Calculated properties

Calculations on a surface Mo atom (bonded to 10 Mo, and to O and S of the adsorbate; 0.1 Å above the adsorbate-free surface's top heavy atom; one of 2 alike) beside reacted SO2 (split into 2 × O (on Mo) and S (on Mo)) on bare Mo(110) (coverage 0.89 per nm²) with PBEsol ΔSCF on r²SCAN+rVV10 geometries (remark: other products may be lower) yield a binding energy of the Mo 3d5/2 photoemission line (zero at the Fermi level, calibrated using one measured line) of 227.98 eV and a ΔBE(Mo 3d5/2) vs. the substrate peak of 0.09 eV.

Calculations on a Mo atom (bonded to 2 O and 2 Cl, and to As of the surface) of intact adsorbed MoO2Cl2 on bare In0.5Ga0.5As(110) (coverage 0.69 per nm²) with HSE06 ΔSCF on r²SCAN+rVV10 geometries (remark: its lab check passed, but had no case like this; the alloy is an ordered stand-in; its calibration, in a metal, may not carry over; less sure, as electrons probably drifted into a level that the hole pulls down; functionals disagree widely; less sure for a transition metal in a compound) yield a BE(Mo 3d5/2) relative to E$_{vac}$ of the surface prior to adsorption (single-line experimental calibration) of 236.62 eV.

With HSE06 ΔSCF on r²SCAN+rVV10 geometries, we obtain for a Mo atom (in MoO2; bonded to 2 O, and to 2 Ge of the surface) of the adsorbed product of the step MoO2Cl* → MoO2* + Cl* (earlier: MoO2Cl2 dissociates at its bond to Cl) on clean (100) surface of germanium with p(2×2) ordering of buckled dimers (surface coverage 0.78 nm⁻²) (remark: its lab check passed, but had no case like this; its calibration, in a metal, may not carry over; the product may have lower forms; less sure, as electrons probably drifted into a level that the hole pulls down; less sure for a transition metal in a compound) a BE(Mo 3d5/2) relative to E$_{vac}$ of the surface prior to adsorption (single-line experimental calibration) of 233.91 eV.

Calculations on a Mo atom (in ClMoO2; bonded to 2 O and Cl, and to N and O of the surface) of the adsorbed product of the step N-H* + MoO2Cl2 → N-MoO2Cl* + HCl on aminated m-HfO$_2$(001) with 3.8 bridging NH$_2$/nm² and 3.8 bridging OH/nm² (surface coverage 0.95 nm⁻²) with r²SCAN ΔSCF on r²SCAN+rVV10 geometries (remark: its lab check passed, but had no case like this; the surface is metastable, as it has a lower form; its calibration, in a metal, may not carry over; the product may have lower forms; less sure, as electrons probably drifted into a level that the hole pulls down; functionals disagree widely; less sure for a transition metal in a compound) yield a BE(Mo 3d5/2) relative to E$_{vac}$ of the surface prior to adsorption (single-line experimental calibration) of 236.48 eV.

With r²SCAN ΔSCF on r²SCAN+rVV10 geometries, we obtain for a Mo atom (bonded to 6 F, and to As of the surface) of intact adsorbed MoF6 on bare GaAs(110) (coverage 0.74 per nm²) (remark: its lab check passed, but had no case like this; its calibration, in a metal, may not carry over; less sure, as electrons probably drifted into a level that the hole pulls down; functionals disagree widely; less sure for a transition metal in a compound) a BE(Mo 3d5/2) relative to E$_{vac}$ of the surface prior to adsorption (single-line experimental calibration) of 237.63 eV.